{"compound": "Ge(100)-(2×1):H (one H on each dimer atom) after adsorbing 1.6 HF per nm²", "system": "1.28 nm^2 surface supercell", "method": "HSE06//r2SCAN+rVV10", "remark": "a rebuilt layer, which a real surface needn't reach; r2SCAN+rVV10 missed its lab check on level shifts", "vacuum-referenced VBM of the slab's upper half [eV]": -5.44, "LUMO energy of the top half of the slab with respect to the vacuum level [eV]": -3.53}
{"compound": "gallium phosphide (GaP)", "system": "complex formed by Cd substituting for Ga and Mg substituting for Ga, ground-state configuration in each charge state", "method": "HSE06", "remark": "not checked against measurements", "trap level E_t − E_v (0/-) [eV]": 0.02, "pressure coefficient of ε(0/-1) − E_V [meV/GPa]": 1, "pressure coefficient of the depth of the (0/-1) charge transition level below the conduction band edge [meV/GPa]": -22}
{"compound": "the reaction cyclo[CCH(O)CH2CH2CHCHCH2CH2]* → cyclo[CCH(O)CH2CH2CCHCH2CH2]* + H* on Ir(100)", "method": "RPBE//rev-vdW-DF2", "remark": "not checked against measurements", "reaction energy for separately adsorbed reactants and products [eV]": -0.51}
{"compound": "rutile MgF2", "space_group": "P42/mnm", "system": "Se on F's site", "method": "G₀W₀@r2SCAN + r2SCAN relaxation energies", "remark": "the host's gap may be too narrow; not converged with the cell's size; not checked against measurements", "trap level E_t − E_v (0/-) [eV]": 7.82}
{"compound": "H_i point defect near the interface of a-Al2O3 on a-SiO2", "system": "z = 3.0 Å into a-Al2O3 (z = 0 at interface 1), nearest bonded atoms 1 O at q = +1 and 2 Al at q = -1, ε_F = ε_VBM of a-Al2O3, μ set by molecular H2", "method": "r²SCAN", "remark": "one site in one model; includes a wider rearrangement of the stack; the H stays a proton, with its electrons on the stack's own atoms; not checked against measurements", "formation energy of the defect with charge q = 0 [eV]": 1.80}
{"compound": "GaF3(01-12) slab with one more GaF3 unit", "system": "reaction Ga* + F* + Zn(C2H5)2(g) → Ga(C2H5)* + ZnF(C2H5)(g) at the added Ga atom (originally bonded to 6 F), 2.01 nm^2 surface supercell", "method": "RPBE//r2SCAN+rVV10", "remark": "not checked against measurements", "ΔE_uptake of the ligand [eV]": -0.83}
{"compound": "P", "space_group": "Cmce", "system": "black-phosphorus-type structure, axes a < c < b, in shear on (010) along [101], other stresses relaxed", "method": "optB88-vdW", "true shear stress at a shear strain of 14.9% [GPa]": 0.56, "true shear stress at a shear strain of 15.8% [GPa]": 0.54, "true shear stress at a shear strain of 17.5% [GPa]": 0.47}
{"compound": "bare Cu(111)", "system": "reaction Pt(MeCp)Me3 → Pt(MeCp)Me2* + Me* (dissociative adsorption), 0.88 nm² cell", "method": "RPBE//r2SCAN+rVV10", "remark": "not checked against measurements", "ΔE_ads before reaction (negative if bound) [eV]": 2.06, "reaction energy at the most stable site found, from separated reactants to product [eV]": 1.19}